DFT results

BiBaSe₃ in P2₁2₁2₁, orthorhombic
functional: r²SCAN+rVV10
electron m* (∥ a): 0.32 m_0
electron effective mass along c: 0.75 m_0
electron effective mass along b: 5.8 m_0

Cd₃PI₂Br in Pm, monoclinic
functional: r²SCAN+rVV10
electron effective mass along b: 0.21 m_0
electron eff. mass (15° off the (100) normal): 0.22 m_0
m_e* (15° from [001]): 0.25 m_0

YSiF₇ in P2₁, monoclinic
functional: r2SCAN
electron effective mass along b: 3.6 m_0
electron m* (∥ a): 8.0 m_0

C12H16AgBF4N4O2 in P-4
functional: r²SCAN+rVV10
in-plane electron effective mass m*_ab: 14 m_0
electron effective mass along c: 3.7 m_0